DFT results

Calculations on a C atom (bonded to 3 H and N; one of 4 alike) of intact adsorbed SiMe2(NMe2)2 on bare Si0.5Ge0.5(100), with buckled dimers (p(2×2)) (coverage 0.82 per nm²) with r²SCAN ΔSCF on r²SCAN+rVV10 geometries (remark: not checked against measurements; one random arrangement of the alloy; at best metastable, as a reacted form is lower) yield a C 1s core-level binding energy minus that of C bonded to 3 H and one N in SiMe2(NMe2)2(g) of 0.81 eV, a C 1s BE shift (initial-state only, vs. C bound to 3 H and N in (Me2N)2SiMe2 gas) of 1.83 eV and a screening contribution to ΔBE(C 1s) relative to C bonded to 3 H and N in gaseous (CH3)2Si[N(CH3)2]2 of -1.02 eV.
With PBEsol ΔSCF on r²SCAN+rVV10 geometries, we obtain for a C atom (bonded to 3 H and Al; one of 2 alike) of intact adsorbed AlHMe2 on Cl–Si(100)(2×1) with one Si–Cl bond per dimer atom (coverage 0.85 per nm²) (remark: not checked against measurements; at best metastable, as a reacted form is lower) a core-level C 1s binding-energy shift (relative to C bonded to 3 H and Al in gaseous AlHMe2) of -1.57 eV.
Calculations on a C atom (bonded to H and 2 C, and to 2 Ru of the surface) of intact adsorbed CoCp2 on clean RuAl(110) surface (coverage 1.00 per nm²) with PBEsol ΔSCF on r²SCAN+rVV10 geometries (remark: not checked against measurements; partly dissociated, with a bond stretched by over 18%; may be in another magnetic state; at best metastable, as a reacted form is lower) yield a XPS chemical shift of C 1s vs. C bonded to 4 H in CH$_4$(g) (adsorbate-free surface work function added) of -1.14 eV.
With PBEsol ΔSCF on r²SCAN+rVV10 geometries, we obtain for a C atom (bonded to 3 H and N; one of 2 alike) of intact adsorbed (3-dimethylaminopropyl)dimethylindium on amorphous InGaZnO$_4$ bearing 6.9 OH groups per square nanometer (coverage 0.86 per nm²) (remark: not checked against measurements; one small patch, and a learned potential made the glass; the surface is metastable, as it has a lower form; partly dissociated, with a bond stretched by over 18%; a bond of the surface opens) a core-level C 1s binding-energy shift (relative to C bonded to 3 H and N in gaseous InMe2(dmp)) of -1.32 eV.
With r²SCAN ΔSCF on r²SCAN+rVV10 geometries, we obtain for a C atom (in C4H11O3Ti; bonded to 2 H, O and C; one of 2 alike) of the adsorbed product of the step O-Ti(OEt)3* + H2O → O-Ti(OH)(OEt)2* + EtOH (earlier: Ti(OEt)4 monomer binds at O-H and loses OEt as EtOH) on hydroxylated anatase TiO$_2$(001) at a terminal OH coverage of 4.7 nm⁻² (coverage 0.78 per nm²) (remark: not checked against measurements; the real surface's full reconstruction is left out; the product may have lower forms) a core-level C 1s binding-energy shift (relative to C bonded to 2 H, O and C in gaseous Ti(OEt)4) of -0.29 eV, an initial-state part of the C 1s shift (relative to C bonded to 2 H, O and C in gaseous Ti(OEt)4) of 0.68 eV and a final-state (screening) part of the C 1s shift (relative to C bonded to 2 H, O and C in gaseous Ti(OEt)4) of -0.97 eV.
With r²SCAN ΔSCF on r²SCAN+rVV10 geometries, we obtain for a C atom (in C4H10BO2; bonded to 2 H, O and C; one of 2 alike) of the adsorbed product of the step O-H* + B(OEt)3 → O-B(OEt)2* + EtOH on α-cristobalite SiO$_2$(101) slab with single (Q3) silanols at a coverage of 4.9 nm⁻² (coverage 0.61 per nm²) (remark: not checked against measurements; the product may have lower forms) a core-level C 1s binding-energy shift (relative to C bonded to 2 H, O and C in gaseous B(OEt)3) of -0.09 eV, an initial-state part of the C 1s shift (relative to C bonded to 2 H, O and C in gaseous B(OEt)3) of 0.54 eV and a final-state (screening) part of the C 1s shift (relative to C bonded to 2 H, O and C in gaseous B(OEt)3) of -0.63 eV.
Calculations on a C atom (in C6H16NSi; bonded to 3 H and C; one of 4 alike) of the adsorbed product of the step SiH3* → SiH2* + H* (earlier: SiH3(NiPr2) dissociates at its bond to NiPr2) on clean α-Al$_2$O$_3$(0001) surface (coverage 0.73 per nm²) with HSE06 ΔSCF on r²SCAN+rVV10 geometries (remark: not checked against measurements; the product may have lower forms) yield a C 1s core-electron binding energy shift (ΔCEBE) relative to C bound to 3 H and C in an isolated SiH$_3$(NiPr$_2$) molecule of -1.20 eV.
Calculations on a C atom (bonded to 3 H and Si, and to Ta of the surface) of intact adsorbed SiMe3(NHSiMe3) on pristine Ta(110) (coverage 0.81 per nm²) with RPBE ΔSCF on r²SCAN+rVV10 geometries (remark: not checked against measurements) yield a core-level C 1s binding-energy shift (relative to C bonded to 3 H and Si in gaseous SiMe3(NHSiMe3), after adding the adsorbate-free surface's work function) of -0.82 eV.
Calculations on a C atom (bonded to 3 H and C; one of 2 alike) of gaseous 3-hexyne (isolated molecule) with all-electron r²SCAN ΔSCF on r²SCAN+rVV10 geometries yield a C 1s core-level shift with respect to C bound to 4 H atoms in gaseous CH$_4$ of -0.26 eV.
Calculations on a C atom (in C2H7InNO; bonded to 3 H and N; one of 2 alike) of the adsorbed product of the step O-In(NMe2)2* + H2O → O-In(NMe2)(OH)* + HNMe2 (earlier: In(NMe2)3 monomer binds at O-H and loses NMe2 as HNMe2) on hydroxylated wurtzite ZnO(0001), with 5.6 bridging OH per nm² (coverage 0.92 per nm²) with HSE06 ΔSCF on r²SCAN+rVV10 geometries (remark: not checked against measurements; the slab has an unscreened polarization field; the product may have lower forms) yield a core-level C 1s binding-energy shift (relative to C bonded to 3 H and N in gaseous In(NMe2)3) of -2.09 eV.
With r²SCAN ΔSCF on r²SCAN+rVV10 geometries, we obtain for a C atom (in C12H30HfN3; bonded to 2 H, N, C and Hf) of the adsorbed product of the step O-H* + Hf(NEt2)4 → O-Hf(NEt2)3* + HNEt2 on hydroxylated m-HfO$_2$($\bar{1}$11) slab with 2.3 singly coordinated and 2.3 bridge-bonded OH groups per nm² of surface (coverage 0.76 per nm²) (remark: not checked against measurements; the product may have lower forms) a core-level C 1s binding-energy shift (relative to C bonded to 2 H, N and C in gaseous Hf(NEt2)4, a mean over 8 such atoms) of 0.03 eV, an initial-state part of the C 1s shift (relative to C bonded to 2 H, N and C in gaseous Hf(NEt2)4, a mean over 8 such atoms) of 1.16 eV and a final-state (screening) part of the C 1s shift (relative to C bonded to 2 H, N and C in gaseous Hf(NEt2)4, a mean over 8 such atoms) of -1.13 eV.
Calculations on a C atom (bonded to H, 2 C and Hf; one of 5 alike) of intact adsorbed HfCp(NMe2)3 on bare NiSi(010), in the setting Pnma, whose b is the shortest axis (coverage 0.44 per nm²) with r²SCAN ΔSCF on r²SCAN+rVV10 geometries (remark: not checked against measurements; the thin slab distorts; the surface is metastable, as it has a lower form; a charge-transfer final state, so the main line may lie higher) yield a core-level C 1s binding-energy shift (relative to C bonded to H, 2 C and Hf in gaseous HfCp(NMe2)3, after adding the adsorbate-free surface's work function) of 0.09 eV and a final-state (screening) part of the C 1s shift (relative to C bonded to H, 2 C and Hf in gaseous HfCp(NMe2)3, after adding the adsorbate-free surface's work function) of -1.56 eV.
Calculations on a C atom (bonded to H, 2 C and Co; one of 5 alike) of intact adsorbed CoCp(CO)2 on clean AlN(10$\bar{1}$0) surface (coverage 1.08 per nm²) with PBEsol ΔSCF on r²SCAN+rVV10 geometries (remark: not checked against measurements) yield a core-level C 1s binding-energy shift (relative to C bonded to H, 2 C and Co in gaseous CoCp(CO)2) of -0.84 eV.
With r²SCAN ΔSCF on r²SCAN+rVV10 geometries, we obtain for a C atom (bonded to 2 C and F, and to Zr of the surface) of intact adsorbed hexafluorobutadiene on bare monoclinic ZrO2(-111) (coverage 0.75 per nm²) (remark: not checked against measurements; at best metastable, as a reacted form is lower) a C 1s binding energy shift with respect to C bonded to 2 C and F in the free C$_4$F$_6$ molecule of -3.14 eV, an initial-state part of the C 1s shift (relative to C bonded to 2 C and F in gaseous C4F6) of -1.35 eV and a final-state (screening) part of the C 1s shift (relative to C bonded to 2 C and F in gaseous C4F6) of -1.79 eV.
Calculations on a C atom (in C2H4; bonded to 2 H and C, and to 3 W of the surface) of the adsorbed product of the step Et* → CH2=CH2* + H* (earlier: Et is adsorbed alone) on bare W(110) (coverage 0.88 per nm²) with r²SCAN ΔSCF on r²SCAN+rVV10 geometries (remark: not checked against measurements; the product may have lower forms) yield a vacuum-referenced C 1s binding-energy shift (work function of the adsorbate-free surface added) vs. gas-phase C$_2$H$_6$ (C bonded to 3 H and C) of -1.23 eV, an initial-state component of the C 1s binding-energy shift with respect to C bonded to 3 H and another C in the free C$_2$H$_6$ molecule (vacuum-referenced by adding the adsorbate-free surface's work function) of 2.72 eV and a screening contribution to the C 1s binding energy shift with respect to C bound to 3 H and C in gaseous C$_2$H$_6$ (adsorbate-free surface work function added) of -3.95 eV.
Calculations on a C atom (bonded to 3 H and C) of intact adsorbed EtCOOH on Ir(111), with a quarter layer of O in fcc hollows (2×2) (coverage 0.98 per nm²) with PBEsol ΔSCF on r²SCAN+rVV10 geometries (remark: not checked against measurements; at best metastable, as a reacted form is lower; the hole is probably overscreened in this small cell) yield a C 1s core-level shift vs. C bonded to 3 H and C in gaseous propanoic acid (adsorbate-free surface work function added) of -0.46 eV.